Calculated properties

Crystal; Space group; Case; Method; Remark; Result
gallium arsenide; -; W in an interstitial position, lowest formation energy configuration for each q; r²SCAN; -; "relaxation volume for q = +1, E_F at the VBM 10.0 Å3; relaxation volume ΔV_rel of the +1 charge state, Fermi energy at the conduction band edge 27.7 Å3; linear strain dependence of the formation energy under in-plane biaxial tension on (001), defect charge +1, Fermi level pinned at the valence band edge -52 meV/%; minimum ∂E_form/∂ε over orientations, uniaxial tension along [110] with lateral relaxation, charge state +1, Fermi level at E_v -34 meV/%; strain coefficient of the formation energy (tension positive) for uniaxial loading along [110] with free lateral relaxation, most positive over orientations, charge +1, Fermi level at E_V -17 meV/%"
dissociative attachment of a free electron to WOCl₃ (gas phase, products WOCl₂⁻ and Cl); -; -; PBE0-D3(BJ)//ωB97X-D3(BJ); not checked against measurements; thermodynamic threshold energy at 0 K 1.94 eV
clean Ru(0001) surface; -; "MoO2Cl2 adsorbed on a full inhibitor layer of butanethiol (bound by BuSH → C4H9S* + ½ H2; 5.7 per nm²), less one molecule per cell,, in-plane cell area 1.57 nm²"; r2SCAN+rVV10; "not checked against measurements; it binds more strongly between the inhibitors; the adsorbed precursor is ionized, so this holds only at about one per cell"; energy of molecular adsorption, with negative values meaning bound -0.99 eV
Ti2InC; P63/mmc; -; r²SCAN; not checked against measurements; PDOS_C-p(E_F)/ΣPDOS(E_F) 2 %
amorphous MgSiO3; -; one H2 molecule, at one cell's bottleneck, in a ring of 1 Mg, 4 Si and 5 O atoms, centred 1.74 Å from the nearest atom of the undisturbed glass, closest contact H to O 2.10 Å; r2SCAN+rVV10; "not checked against measurements; a learned potential made the glass"; "bottleneck energy of the easiest permeation path through the glass, relative to the permeant in vacuum 1.31 eV; activation energy for diffusion, from the most stable site to the top of the easiest path through the glass 1.45 eV; ZPE-corrected minus uncorrected permeation barrier 0.19 eV"
gas-phase DEA reaction MoH₂Cl + e⁻ → MoHCl + H⁻; -; -; CCSD(T)//ωB97X-D3(BJ); not checked against measurements; thermodynamic threshold energy at 0 K 1.73 eV
gas-phase dissociative electron attachment e⁻ + PbMe2 → PbMe⁻ + CH3; -; -; r2SCAN-D4//ωB97X-D3(BJ); not checked against measurements; thermodynamic threshold energy at 0 K 0.91 eV
gaseous Te(OEt)2⁻; -; doublet, anion of: diethoxotellurium; ωB97X-D3(BJ); -; "center-to-ligand Te-O separation 2.138 Å; O–Te–O interatomic angle 180 degrees"
isolated system of one neutral lithium atom and one neutral sodium atom; -; lowest state found, V(r)/(Z_1Z_2e²/4πε_0r); scalar-relativistic r2SCAN; not checked against measurements; "Coulomb screening factor for atoms 0.25 Å apart 0.281; Coulomb screening factor for atoms 0.3 Å apart 0.232; Coulomb screening factor for atoms 0.35 Å apart 0.199; Coulomb screening factor for atoms 0.4 Å apart 0.175; Coulomb screening factor for atoms 0.45 Å apart 0.156; Coulomb screening factor for atoms 0.5 Å apart 0.136"
isolated system of one neutral argon atom and one neutral xenon atom; -; lowest state found, E(AB) − E(A) − E(B); scalar-relativistic ωB97M-V; the same calculation in r2SCAN missed its lab check on noble gases' repulsion below 80 eV; "interatomic potential energy U(r) at r = 2 Å 8.969 eV; interatomic potential energy U(r) at r = 2.2 Å 4.989 eV; interatomic potential energy U(r) at r = 2.4 Å 2.703 eV; interatomic potential energy U(r) at r = 2.6 Å 1.420 eV; interatomic potential energy U(r) at r = 2.8 Å 0.717 eV; interatomic potential energy U(r) at r = 3 Å 0.343 eV"
AlN(0001), with three F for every four top Al atoms; -; "surface Al atom (bonded to F and 3 N; 1.8 Å below the adsorbate-free surface's top heavy atom; Al-F 1.80 Å, Al-N 1.88 Å) beside reacted HCl (split into Cl (on Al) and H (on F)), coverage 1.00 per nm²"; r2SCAN ΔSCF on r2SCAN+rVV10 geometries; "its lab check passed, but had no case like this; the slab has an unscreened polarization field; the slab's own field lowers the top's lines by roughly 0.55 eV against the substrate's; its calibration, in a metal, may not carry over; other products may be lower"; Al 2p3/2 core-level binding energy (CLBE, from the surface's pre-adsorption vacuum level, aligned to one measured peak) 80.56 eV
F_Sc defect 2.6 Å beneath the Al/Sc-terminated (111) surface of Al₃Sc; -; F moves off-site on relaxation; RPBE on rescaled rev-vdW-DF2 geometries; the same calculation in rev-vdW-DF2 missed its lab check on pure metals; "formation energy of substitutional F on the Sc site relative to HF(g) − 1/2 H₂(g) and Sc(s) 2.12 eV; segregation energy ΔE_seg referenced to a like site 4.9 Å beneath the surface (negative values favour this site) -0.45 eV"
NH₂/a-Al₂O₃ with 7.2 surface OH groups per nm²; -; not dissociated, surface concentration 0.90E14 cm-2; r2SCAN+rVV10; "one small patch, and a learned potential made the glass; the surface is metastable, as it has a lower form"; "E_def(surface) 0.35 eV; adsorbate preparation energy 0.04 eV; interaction energy between the distorted adsorbate and distorted surface -1.46 eV; nonlocal dispersion component of E_ads -0.11 eV; change in zero-point energy upon adsorption 0.13 eV; highest adsorbate harmonic frequency 3550 cm⁻¹"
sinoite (disilicon dinitride oxide); -; N-on-O antisite, charge +1, spin 1, about Cs symmetry, nucleus: N with 3 Si at 1.70 to 1.74 Å, 2.71 Å from the atom with the most spin, mean of 2 alike; HSE06; HSE06, which gave the structure, may spread the hole too far; local p-channel spin population (PAW-sphere projection) 0.056 electrons
reaction RhCp(CO)2* → Rh(cyclo[CCHCHCHCH])(CO)2* + H* on Rh(111) precovered with 12.7 H per nm²; -; slab cell with a surface area of 1.57 nm²; harmonic transition-state theory on r2SCAN+rVV10//rev-vdW-DF2; "the same calculation in rev-vdW-DF2 missed its lab check on clean surfaces' barriers; the slab's lower magnetic state isn't used; may be too fast, as any rise to the separated fragments isn't counted"; "log10 of the forward rate constant in s⁻¹ at 200 °C 1.0; log10 of the forward rate constant in s⁻¹ at 300 °C 3.1; log10 of the forward rate constant in s⁻¹ at 400 °C 4.6; decadic logarithm of the reactive sticking coefficient at 300 °C in the absence of blocking by the layer 0.0"
amorphous ternary oxide containing indium and zinc in a mole ratio of 1 to 1; -; In atom (bonded to 6 O at 2.14 to 2.28 Å), quenched sample no. 4, free of defects; r2SCAN with semicore states; "such values missed their lab check, which had only other elements; a learned potential made the glass"; ¹¹⁵In NQCC (C_Q) 150 MHz